DFT results

With HSE06 with spin-orbit coupling, we obtain for Ba6Rb2Sb5HO [I4/mcm] a theoretical energy gap of 1.44 eV. With PBEsol, we obtain for PtB [R-3m] a magnetization M of 0.00 μB per atom. Calculations on the (010) surface of Cu6Al5 [Cmm2] with r²SCAN yield a WF of 4.55 eV. Calculations on Sr3Pt [P6322] with r²SCAN yield a volume per atom of 42.5 Å³/atom. Calculations on Cd3TeS2 [Cc] with the study of doping limits (r2SCAN+rVV10, against HSE06's band edges) yield a depth of the n-type pinning level below the bottom of the conduction band of -0.63 eV, a p-type doping limit relative to the valence band maximum of -0.05 eV and a lower of the n-type and p-type doping limits of -0.63 eV. Calculations on ZrNa2I6 [R-3] with HSE06 yield a theoretical energy gap of 2.64 eV. Calculations on the Pt3MoSi4 (210) surface [Pnma] with r²SCAN yield a surface formation energy of 1.86 J/m². Calculations on calcite-type SrCO3 with HSE06 yield a theoretical energy gap of 6.50 eV. With RPBE, we obtain for the AlLa2Ge (001) surface [Amm2] (remark: on the first side of (001), with the saddle 1.25 eV below the gas) a DFT-RPBE CO2 dissociation barrier starting from the gas-phase molecule of 0.00 eV. Calculations on the GaNi5Fe2 (110) surface [Fmmm] with PET-MAD, on structures that it relaxed and DFT didn't (remark: on (110), O next to Fe, H to Fe and Ni) yield a MLIP activation barrier Ea for dissociation of adsorbed H2O at MLIP-optimized geometries of 0.72 eV and an energy of the H2O dissociation transition state, optimised and evaluated with a machine-learned interatomic potential of -0.14 eV. With HSE06, we obtain for VP4 [C2/c] a theoretical energy gap of 1.03 eV. Calculations on the (001) surface of Hf2Al [I4/mcm] with r²SCAN yield a WF of 4.53 eV.